r2SCAN predicts that BeMg2Te3 in Cmc21 (remark: doubtful) has an index of refraction n for 193 nm light of 1.777.
r2SCAN predicts that MgZnSiAl2 in I4mm (+3% uniaxial strain along [110], other dimensions held) (remark: doubtful) has an index of refraction n for 193 nm light of 0.351.
r2SCAN gives Pt₅Al₆ in Immm, orthorhombic (remark: doubtful: two programs disagree under PBEsol) an index of refraction n for 193 nm light of 1.897.
PBEsol predicts that LaBiS in P4/nmm, tetragonal has an index of refraction n for 193 nm light of 1.490 and an extinction coefficient k at 193 nm of 2.328.
PBEsol gives Au₂Ag₂Ga in P4/mbm, tetragonal (remark: doubtful: two programs disagree under PBEsol) an index of refraction n for 193 nm light of 1.226.
PBEsol predicts that In₃Al₃PSb₅ in Pmm2, orthorhombic (at the lattice parameters of In₃Ga₃PSb₅) (remark: doubtful) has an index of refraction n for 193 nm light of 0.440.
PBEsol predicts that PtCu₃ in Pmm2, orthorhombic (uniaxially strained by -2% along [010]) (remark: doubtful) has an index of refraction n for 193 nm light of 1.260.
PBEsol predicts that Pt₃AgZn₂ in P4/mmm, tetragonal (remark: doubtful: two programs disagree under PBEsol) has an index of refraction n for 193 nm light of 1.672.
PBEsol gives Pd₉CuSn₂ in P4/mmm, tetragonal (remark: doubtful: two programs disagree under PBEsol) an index of refraction n for 193 nm light of 1.330.
r2SCAN gives Ba₂GeS₃ in C2/c, monoclinic (remark: doubtful) an index of refraction n for 193 nm light of 1.843.
PBEsol gives PbAl₂HfO₆ in Amm2, orthorhombic an index of refraction n for 193 nm light of 2.376, an extinction coefficient k at 193 nm of 1.071 and a directionally averaged long-wavelength refractive index of 2.207.
r2SCAN gives Ga₄AlP₅ in I-4m2, tetragonal (at p = 4.5 GPa) (remark: doubtful) an index of refraction n for 193 nm light of 1.764.
PBEsol gives Pt₂Cu₃Au₃ in Pm, monoclinic (ordered Pm structure with 43% unlike-atom pairs) (remark: doubtful: two programs disagree under PBEsol) an index of refraction n for 193 nm light of 1.380.
PBEsol+D3(BJ) gives CdPbSeTe in P4/nmm (at 4 GPa) an index of refraction n for 193 nm light of 1.243 and an extinction coefficient k at 193 nm of 1.738.
PBEsol gives MgZnHfO₄ in Cm, monoclinic (remark: doubtful: two programs disagree under PBEsol) an index of refraction n for 193 nm light of 1.944.
revTPSS predicts that Mg2Y3 in P4/mmm (remark: doubtful) has an index of refraction n for 193 nm light of 0.712.
r2SCAN predicts that ZrAg₅ in P4/mmm, tetragonal (remark: doubtful: two programs disagree under PBEsol) has an index of refraction n for 193 nm light of 0.953.
PBEsol predicts that Ti2Cu3 in P4/nmm has an index of refraction n for 193 nm light of 1.043 and an extinction coefficient k at 193 nm of 2.351.
r2SCAN gives NiAu₂ in Cmcm, orthorhombic (remark: doubtful: two programs disagree under PBEsol) an index of refraction n for 193 nm light of 1.466.
PBEsol gives Sr2AgO2I in R-3m an index of refraction n for 193 nm light of 2.340, an extinction coefficient k at 193 nm of 1.245, a directionally averaged long-wavelength refractive index of 2.069 and a Δn (n_e − n_o) of -0.017.
HLE17 predicts that CdHfF₆ in P4/mmm, tetragonal (-2.25% (001) biaxial strain) has an index of refraction n for 193 nm light of 1.608 and an extinction coefficient k at 193 nm of 0.024.
PBEsol predicts that AuZn₂Ga in P4/mmm, tetragonal (remark: doubtful: two programs disagree under PBEsol) has an index of refraction n for 193 nm light of 0.772.
PBEsol predicts that RhAl3 in P63/mmc (remark: doubtful: two programs disagree under PBEsol) has an index of refraction n for 193 nm light of 1.326.
r2SCAN+rVV10 predicts that TaCoSi in P-42m (remark: doubtful) has an index of refraction n for 193 nm light of 1.667.
MGGAC predicts that Cs₄Sn₂Cl₄IBr₃ in Amm2, orthorhombic (remark: doubtful) has an index of refraction n for 193 nm light of 1.665 and an extinction coefficient k at 193 nm of 0.680.
PBEsol gives YHf4Ni5 in P4/mmm an index of refraction n for 193 nm light of 1.383.
HSE06 predicts that TlTaF₈ in Amm2, orthorhombic (remark: doubtful: two programs disagree under PBEsol) has an index of refraction n for 193 nm light of 1.781 and an extinction coefficient k at 193 nm of 0.355.
r2SCAN predicts that V₃Ta₅ in P4/mmm, tetragonal has an index of refraction n for 193 nm light of 1.392 and an extinction coefficient k at 193 nm of 2.834.
PBEsol gives TlRbK₂Cl₄ in P2/m, monoclinic an index of refraction n for 193 nm light of 1.484, an extinction coefficient k at 193 nm of 0.779 and a directionally averaged long-wavelength refractive index of 1.678.
TPSS predicts that Cd₅Se₄Te in I4/mmm, tetragonal (remark: doubtful) has an index of refraction n for 193 nm light of 1.240.
r2SCAN gives NbNi₂Si in Fm-3m, cubic an index of refraction n for 193 nm light of 1.805.
PBEsol gives CaHfPb₂O₆ in F-43m, cubic an index of refraction n for 193 nm light of 2.013, an extinction coefficient k at 193 nm of 1.442, a directionally averaged long-wavelength refractive index of 2.408 and a Δn (n_e − n_o) of 0.000.